Simulation summary

WC run on orthorhombic Cu₂CdSiS₄ (space group Pmn2₁, no. 31), Rh on the Cd site (Rh_Cd), 1 in every 4 substituted finished: net spin magnetic moment per cell = 1 μ_B, maximum site-projected spin moment = 0.567 μ_B
PBEsol run on rhombohedral Fe₂CoNi₂ (space group R-3m, no. 166) finished: transverse wave speed cT in a polycrystalline solid = 2.745 km s⁻¹, elastic Debye temperature θD = 416.2 K
r²SCAN-L run on Zr3Nb3Pt2 (space group R32) finished: volume per atom = 18.8 A^3/atom
HSE12s run on TaW2Mo (space group P4mm), (110) surface, 6.7 Å film finished: calculated bandgap = 0.00 eV
BEEF-vdW run on trigonal Hf₃Ir₂CuAl₃ (space group P31m, no. 157), Au on the Ir site (Au_Ir), 1 in every 6 substituted finished: substitution energy = 1.22 eV
r2SCAN run on orthorhombic SrZnOTe (space group Cmc2₁, no. 36), (100)-oriented surface, 6.4-Å-thick slab finished: surface formation energy = 0.47 J/m²
HSE06 run on trigonal PtCu₂ (space group P-3m1, no. 164), (11-20)-oriented surface, 6.7-Å-thick slab finished: calculated bandgap = 0.00 eV
HISS run on monoclinic In₂MnZr₂S₆ (space group C2/m, no. 12) (remark: not the ground state; doubtful) finished: CBM effective mass = 0.64 m_e
r²SCAN+SOC run on WTiSi3C5 (space group P3m1), neutral C vacancy (next to 1 Si and 3 Ti), 40-atom cell, from the pure elements (remark: doubtful: it includes the strain energy of another functional's geometry) finished: defect formation energy = 1.78 eV
PBEsol run on tetragonal TaTi₂O₆ (space group P4₂/mnm, no. 136), (001)-oriented surface, 13.4-Å-thick slab finished: calculated bandgap = 0.00 eV
HSE06 run on monoclinic ZnWO₄ (space group P2₁/c, no. 14), (010)-oriented surface, 11.7-Å-thick slab finished: nearest-neighbor distance averaged over all atoms = 1.837 Å, film thickness (nucleus to nucleus) = 12.01 Å, minimum nearest-neighbour distance = 1.755 Å
HSE06 run on In4ClI3 (space group Cmmm), Cd substituting for In (next to 1 Cl and 5 I), 1 in 16 (remark: doubtful: the cells may differ in a second way, such as a distortion that only some of them made, so their differences needn't come from the stated change) finished: calculated largest energy gap near the Fermi level = 0.695 eV, calculated ε(lowest unoccupied) − ε(highest occupied) = 0.695 eV
HSE06 run on tetragonal Ti₂RuNiSb₂ (space group I-42d, no. 122), (110)-oriented surface, 8.5-Å-thick slab finished: calculated lowest direct band-gap energy E_dir = 0.708 eV
r²SCAN+D3(BJ) run on monoclinic ordered GaTe₀.₅S₀.₅ (space group Cm, no. 8), neutral Te on the S site (Te_S) (site 3 of 3), 36 atoms per supercell, pure elements as reference finished: defect formation energy = 0.84 eV
PET-MAD-S 1.6+D3(BJ) (machine-learned potential) run on monoclinic In₂TeS₄ (space group C2/m, no. 12) (remark: doubtful: the cell and its end members may not have kept one structure) finished: ΔE_mix vs. C2/m In₂Te₅ and C2/m In₂S₅ = -135.8 meV/atom
HSE06 run on TiV3C2As2 (space group Cm) (remark: doubtful: the average over energy may be far from the value at the Fermi level itself, and can even change the other way) finished: DOS within ~0.4 eV of EF = 0.292 states/eV per atom
HSE06 run on Pt₃Ga, film with its surfaces parallel to the (101) planes, t ≈ 9 Å, outermost Pt atoms replaced with Co finished: calculated bandgap = 0.00 eV
PBEsol run on tetragonal SrAu₂ZnSn (space group I-4m2, no. 119) finished: bulk elastic modulus = 73 GPa
PBEsol run on GdVO₄, film with its surfaces parallel to the (100) planes, t ≈ 7 Å, outermost O atoms replaced with Se finished: net spin moment = 1.17 μ_B/atom
r²SCAN+SOC run on trigonal AgCu₂ (space group P3₁12, no. 151), (11-20)-oriented surface, 8.4-Å-thick slab finished: vacuum work function = 4.39 eV
r²SCAN+D3(BJ)-ATM run on orthorhombic CaCuO₂ (space group Cmcm, no. 63), (001)-oriented surface, 3.8-Å-thick slab finished: ionization energy = 4.61 eV
TM run on tetragonal Ca₂RhAgN (space group P4/mmm, no. 123), Cd on the Ca site (Cd_Ca), 1 in every 12 substituted (remark: doubtful: it includes the strain energy of another functional's geometry) finished: substitution energy = 1.81 eV
HSE03 run on In3AsS3 (space group Cm) finished: CBM effective mass = 0.14 m_e
HISS+SOC run on monoclinic BiTeO₄ (space group Cc, no. 9), neutral Te vacancy (V_Te) (3-fold site), 24-atom supercell finished: calculated ε(lowest unoccupied) − ε(highest occupied) = 1.685 eV
PBEsol run on BaNiSi (space group Cmce), (001) surface, 15.0 Å film finished: DOS within ~0.2 eV of EF = 0.836 states/eV per atom
PBEsol run on Au6AgIn2 (space group P42/mnm), (100) surface, 8.9 Å film finished: vacuum work function = 4.53 eV
r²SCAN+SOC run on TiRh2 (space group Pnma), (001) surface, 15.6 Å film (remark: doubtful: it includes the strain energy of another functional's geometry) finished: surface formation energy = 2.32 J/m²
AM05 run on AgCu7 (space group Cmmm), neutral Ag-on-Cu antisite (site 2 of 3), 32-atom cell, Cu-rich (remark: doubtful: it includes the strain energy of another functional's geometry) finished: defect formation energy = -0.10 eV
PBEsol run on A15 Nb₃Ir, Cr on the Nb site (Cr_Nb), 1 in every 24 substituted (remark: doubtful) finished: net spin magnetic moment per cell = 0.928 μ_B
PBEsol run on orthorhombic V₃Mo (space group Immm, no. 71) finished: volume per atom = 13.5 A^3/atom
r²SCAN+D3(BJ)-ATM run on rhombohedral Ti₇Sn₄ (space group R-3m, no. 166), (10-11)-oriented surface, 9.5-Å-thick slab finished: surface formation energy = 1.92 J/m²
r2SCAN run on cubic MgZrCo₂ (space group Fm-3m, no. 225), (110)-oriented surface, 8.6-Å-thick slab finished: vacuum work function = 4.10 eV